formula	case	method	remark	result
slab of Si(111) whose top-layer atoms are each capped with one H	etch step (*Si)SiF3 + HCl(g) → *SiH + SiClF3(g) (HCl breaking the last Si-Si back bond), lateral cell size: 1.15 nm²	transition-state theory on HSE06-D3(BJ)//r²SCAN+rVV10 with a CCSD(T) cluster correction	r2SCAN+rVV10 missed its lab check on barriers	log10 of the rate of crossing the barrier in s⁻¹ (from the gas at 1 Torr, per free site, 25 °C) -28.1; log10 of the rate of crossing the barrier in s⁻¹ (from the gas at 1 Torr, per free site, 250 °C) -15.0; log10 of the rate of crossing the barrier in s⁻¹ (from the gas at 1 Torr, per free site, 600 °C) -7.9; log10 of the rate constant of crossing the barrier in s⁻¹ (from the adsorbed state, 25 °C) -21.8; log10 of the rate constant of crossing the barrier in s⁻¹ (from the adsorbed state, 250 °C) -7.7
OH-terminated α-quartz SiO<sub>2</sub>(0001) (9.7 geminal silanols/nm²)	etch step (*O)SiF3 + HF(g) → *OH + SiF4(g) (HF breaking the last Si-O back bond; once the site has reacted with 1 HF), in-plane supercell area: 1.44 nm2	transition-state theory on r²SCAN+rVV10	this method missed its lab check on barriers; a higher saddle may lie on the way	log10 of the rate of crossing the barrier in s⁻¹ (from the gas at 1 Torr, per free site, 25 °C) -12.9; log10 of the rate of crossing the barrier in s⁻¹ (from the gas at 1 Torr, per free site, 250 °C) -6.8; log10 of the rate of crossing the barrier in s⁻¹ (from the gas at 1 Torr, per free site, 600 °C) -3.4; log10 of the rate constant of crossing the barrier in s⁻¹ (from the adsorbed state, 25 °C) -11.5; log10 of the rate constant of crossing the barrier in s⁻¹ (from the adsorbed state, 250 °C) -1.6; log10 of the rate constant of crossing the barrier in s⁻¹ (from the adsorbed state, 600 °C) 3.7